PBEsol gives cubic CsRbPtI6 [F-43m, no. 216] a volume of 39 Å³ per atom.
PBE gives monoclinic Hf4CN3 (010) [C2/m, no. 12] (8.1 Å thick layer) a density of states within about 0.2 eV of the Fermi level of 0.509 states/eV per atom.
PBEsol gives orthorhombic RhPtO4 (010) [Cmmm, no. 65] (6.4 Å thick layer) a surface energy of 1.1 J/m².
PBE gives monoclinic YInScAlN4 [Cm, no. 8] a shear modulus (Hill average) of 44.30 GPa, a Young's modulus (Hill average) of 119.4 GPa, a highest zone-centre vibration of the computed cell of 633.2 cm⁻¹, a Poisson's ratio (Hill average) of 0.348, a longitudinal speed of sound in a polycrystal of 6.381 km/s and a transverse speed of sound in a polycrystal of 3.082 km/s.
vdW-DF2 predicts that a substitutional Si impurity at the Ge site (SiGe) (site 1 of 2) in orthorhombic Ni3Zn3Ge2 [Pmm2, no. 25] (12.5% Si doping) has a density of states within about 0.4 eV of the Fermi level of 0.412 states/eV per atom.
PET-MAD-S 1.6 (machine-learned potential) gives monoclinic ordered In0.4Ga0.6P (010) [Cm, no. 8] (6.0 Å thick layer) a surface energy of 0.8 J/m².
r2SCAN+D4 predicts that a nanosheet of InSe has a hole mass (harmonic mean over directions) of 4.197 m_e.
r2SCAN gives a (100)-cut slab of ThNi (thickness ≈ 14 Å, Zr substituted for the outermost Th) a work function of 3.1 eV.
vdW-DF2 gives monoclinic ScAl2In3N6 (010) [C2/m, no. 12] (14.1 Å thick layer) (remark: doubtful: it includes the strain energy of another functional's geometry) a surface energy of 1.6 J/m².
LDA gives orthorhombic ZrTiNi8As4 [Cmmm, no. 65] (remark: doubtful: it includes the strain energy of another functional's geometry) an energy of mixing from ZrNi4As2 and TiNi4As2 in the P42/mnm structure of -2.037 meV/atom.
LDA predicts that the neutral O interstitial (O_i) in 2H-Ge ((0001) biaxial strain ε = +1.2%, 36-atom cell, relative to the pure elements) has a defect formation energy of -1.9 eV.
PBE gives neutral interstitial Ga (Ga_i) in cubic MnGa4 [Im-3m, no. 229] (30-atom simulation cell) a largest shift of a host atom of 0.202 Å.
rev-vdW-DF2 predicts that a nanosheet of orthorhombic ordered GeS0.5Se0.5 [Pmc2_1, no. 26] (layer count 1) has a cleavage energy of 0.5 J/m².
In the lab, bulk PbTe (rocksalt, Fm-3m) shows a smallest direct gap of 0.32 eV (300 K, direct). HSE06 predicts that rock-salt PbTe (001) (9.7 Å thick layer) has a calculated smallest direct gap of 1.210 eV.
PET-OMAD-S (machine-learned potential) predicts that orthorhombic HfMoAs2 (010) [Imm2, no. 44] (3.5 Å thick layer) has a surface energy of 1.8 J/m².
GFN1-xTB (tight binding) gives orthorhombic AlGa2P2As [Imm2, no. 44] a volume of 22 Å³ per atom.